Calculated properties

tetragonal Hf0.5Zr0.5O2:Sc,W (P42/nmc, 12.5% Sc and 6.25% W relative to all cations), 0 GPa, Hf13Zr13Sc4W2O64 quasirandom supercell, single configuration
functional: r²SCAN+rVV10
remark: the tetragonal cell is distorted, and is tetragonal only on average
mean Born effective charge on Sc atoms: 4.00 e
mean Born effective charge on Hf atoms: 5.31 e
mean Born effective charge on Zr atoms: 5.39 e
mean Born effective charge on W atoms: 6.73 e
mean Born effective charge on O atoms: -2.63 e

amorphous oxide with a metal composition of In:Ga:Zn = 1:1:2, O atom (bonded to 2 In, 1 Ga and 2 Zn; 3.29 Å from the defect) at an O vacancy with one H 3.1 Å away (charge -1; as H on metal; the missing O was bonded to 2 Ga and 1 Zn; the metals nearest to the vacant site are In at 1.8 Å, Zn at 2.1 Å, Ga at 2.7 Å, In at 3.0 Å and Ga at 3.1 Å)
functional: r2SCAN
remark: such values missed their lab check; a learned potential made the glass; it may ionize in a larger cell; metals trap two of the electrons, and in HSE06 such forms are almost never as stable as charge +1
oxygen-17 quadrupolar coupling C_Q: -1.42 MHz
asymmetry parameter η of the electric field gradient tensor: 0.88

CH3CH(CH2)CH3 elimination from Al(CH3CH(CH2)CH3)3* to Al(CH3CH(CH2)CH3)2* + CH3CH(CH2)CH3* on Al/Ni-terminated NiAl(110) with a Cl precoverage of 6.1 per nm², in-plane cell area 1.64 nm²
functional: harmonic transition-state theory on r²SCAN+rVV10//rev-vdW-DF2
remark: the same calculation in rev-vdW-DF2 missed its lab check on clean surfaces' barriers; the layer rearranges into a higher form than its reference, and a lower one may exist; an adsorbed state may be short-lived; it may split as it lands; the saddle has no imaginary mode on a rigid slab; the search may have missed a lower arrangement of the layer; the saddle is mainly another motion than the bond's breaking; may be too fast, as any rise to the separated fragments isn't counted
log10 of the rate constant of the forward reaction in s⁻¹ at 200 °C: 8.7
log10 of the rate constant of the forward reaction in s⁻¹ at 300 °C: 9.2
log10 of the rate constant of the forward reaction in s⁻¹ at 400 °C: 9.6

WF6 on GaN(0001) carrying F at a 3:4 ratio to the top Ga atoms, intact molecule, surface coverage 0.95 nm^-2
functional: r²SCAN+rVV10
remark: the slab has an unscreened polarization field; a bond of the surface opens
shortest interfacial W-F bond, adsorbate W to substrate F: 2.02 Å
shortest interfacial F-Ga bond, adsorbate F to substrate Ga: 1.95 Å
maximum change in W–F bond length upon adsorption: 0.189 Å